We ran r2SCAN-D4/SMD//B3LYP-D4 on the aqueous oxidation of the Si-Ge bond of Si(OH)2-Ge on an edge of a ten-atom cage cut from silicon and capped with H, as on a (100) face, with Si elsewhere (a cluster model of SiGe) by HO2⁻ (1 M etchant, +3 explicit H2O, multi-step oxidation) (remark: this method missed its lab check) and found that its reactant-complex free energy at 25 °C, referenced to the free reactants is -29.3 kJ mol⁻¹, its relative Gibbs energy of TS1 (Si-O formation, 25 °C, separated reactants taken as zero) is 13.2 kJ mol⁻¹, its free energy of the adduct intermediate relative to the isolated reactants at 25 °C is -22.9 kJ mol⁻¹, its ΔG(isolated reactants → TS2) at 25 °C (Ge-O formation, Si-Ge and O-O cleavage and H transfer in TS2) is -27.8 kJ mol⁻¹ and its G(product complex) − G(separated reactants) at 25 °C is -455.3 kJ mol⁻¹.

We ran LC-ωPBE-D3(BJ)/SMD//B3LYP-D4 on Si–N bond scission by NH₄⁺/HF₂⁻ in water for the SiH(OH)₂-NHSiH₃ cluster model of silicon nitride (with 3 extra water molecules treated explicitly, 1 mol L⁻¹ preassembled etchant, via an associative pathway) (remark: this method missed its lab check) and found that its reactant-complex free energy at 25 °C, referenced to the free reactants is 14.0 kJ mol⁻¹, its relative Gibbs energy of TS1 (Si-F formation, 25 °C, separated reactants taken as zero) is 42.1 kJ mol⁻¹, its free-energy difference at 25 °C (first intermediate, an adduct, minus separated reactants) is 31.0 kJ mol⁻¹, its free energy of the hydrogen-transfer transition state TS2 with respect to the isolated reactants at 25 °C is 46.9 kJ mol⁻¹, its G(INT2, adduct) − G(separated reactants) at 25 °C is 2.1 kJ mol⁻¹ and its ΔG(separated reactants → Si-N cleavage TS3) at 25 °C is 12.6 kJ mol⁻¹.

We ran LC-ωPBE-D3(BJ)/SMD//B3LYP-D4 on the aqueous oxidation of the Ge-Ge bond of Ge(GeH3)3-GeH3 (a cluster model of germanium) by ClO⁻ (3 further explicit waters, etchant at 1 mol/L, one-step oxidation) (remark: this method missed its lab check) and found that its reactant-complex free energy at 25 °C, referenced to the free reactants is 26.5 kJ mol⁻¹, its Gibbs energy of the transition state relative to the separated reactants (2 Ge-O bonds form, Ge-Ge breaks and O-Cl breaks, 25 °C) is 139.8 kJ/mol and its G(product complex) − G(separated reactants) at 25 °C is -283.9 kJ mol⁻¹.

When the aqueous cleavage of the Si-P bond of SiH2(OH)-PH2 (a cluster model of phosphorus-doped silicon) by HF with H3O⁺ (with 3 extra water molecules treated explicitly, 1 mol L⁻¹ preassembled etchant, via an associative pathway) is calculated with ωB97M-V/C-PCM//B3LYP-D4 (remark: this method missed its lab check), the reactant-complex free energy at 25 °C, referenced to the free reactants is 28.5 kJ mol⁻¹, the G_rel of the 1st TS (Si–F formation with 2-fold H transfer, 25 °C, separated reactants as reference) is 56.0 kJ mol⁻¹, the free-energy difference at 25 °C (first intermediate, an adduct, minus separated reactants) is 14.5 kJ mol⁻¹, the free energy of the hydrogen-transfer transition state TS2 with respect to the isolated reactants at 25 °C is 38.0 kJ mol⁻¹, the G(INT2, adduct) − G(separated reactants) at 25 °C is -0.5 kJ mol⁻¹ and the ΔG(separated reactants → adduct IM3) at 25 °C is -20.1 kJ mol⁻¹.

When aqueous-phase B–O bond scission by H2O, assisted by NH₃, in the BF₂–OSi(OH)₃ cluster model of borosilicate glass (3 extra explicit H2O, [etchant] = 1 M, associative pathway) is calculated with ωB97M-V/C-PCM//B3LYP-D4 (remark: this method missed its lab check), the reactant-complex free energy at 25 °C, referenced to the free reactants is 13.1 kJ mol⁻¹, the free-energy difference at 25 °C (first intermediate, an adduct, minus separated reactants) is -74.2 kJ mol⁻¹, the free energy of the hydrogen-transfer transition state TS2 with respect to the isolated reactants at 25 °C is 1.4 kJ mol⁻¹, the G(INT2, adduct) − G(separated reactants) at 25 °C is -6.2 kJ mol⁻¹ and the G(product complex) − G(separated reactants) at 25 °C is -67.0 kJ mol⁻¹.

We ran LC-ωPBE-D3(BJ)/SMD//B3LYP-D4 on acid hydrolysis of the Si–N bond in the SiCN cluster model Si(OH)₃-N(CH₃)SiH₃ by aqueous H₃O⁺ (3 extra explicit H2O, [etchant] = 1 M, associative pathway) (remark: this method missed its lab check) and found that its reactant-complex free energy at 25 °C, referenced to the free reactants is 17.7 kJ mol⁻¹, its relative Gibbs energy of TS1 (Si-O formation, 25 °C, separated reactants taken as zero) is 34.7 kJ mol⁻¹, its free energy of the adduct intermediate relative to the isolated reactants at 25 °C is 19.7 kJ mol⁻¹, its ΔG‡ of the second TS (Si–N scission with H transfer, 25 °C) measured from the separated reactants is 36.2 kJ mol⁻¹ and its G(product complex) − G(separated reactants) at 25 °C is -47.4 kJ mol⁻¹.

When the aqueous oxidation of the Ge-Ge bond of Ge(OGeH3)2(GeH3)-GeH3 (a cluster model of germanium under its native oxide) by H2O2 (1 M etchant, +3 explicit H2O, multi-step oxidation) is calculated with r2SCAN-D4/SMD//B3LYP-D4 (remark: this method missed its lab check), the reactant-complex free energy at 25 °C, referenced to the free reactants is 13.1 kJ mol⁻¹, the free energy of the adduct intermediate relative to the isolated reactants at 25 °C is 67.4 kJ mol⁻¹, the TS2 free energy at 25 °C referenced to infinitely separated reactants (Ge-O bond making, Ge-Ge and O-O bond breaking) is 88.2 kJ mol⁻¹ and the G(product complex) − G(separated reactants) at 25 °C is -364.1 kJ mol⁻¹.

We ran ωB97M-V/SMD//B3LYP-D4 on the aqueous cleavage of the Si-O bond of SiF-O at a corner of the cube Si8O12, whose other corners bear H (a cluster model of SiO2) by water (helped by H3PO4) (3 extra explicit H2O, [etchant] = 1 M, associative pathway) (remark: this method missed its lab check) and found that its reactant-complex free energy at 25 °C, referenced to the free reactants is 22.2 kJ mol⁻¹, its free energy of TS1 (Si–O formation with H transfer) relative to the isolated reactants at 25 °C is 75.1 kJ mol⁻¹, its free energy of the adduct intermediate relative to the isolated reactants at 25 °C is 68.3 kJ mol⁻¹, its Gibbs free energy of TS2 (Si–O bond cleavage with 2 H transfers) relative to the separated reactants at 25 °C is 76.7 kJ mol⁻¹ and its G(product complex) − G(separated reactants) at 25 °C is 24.3 kJ mol⁻¹.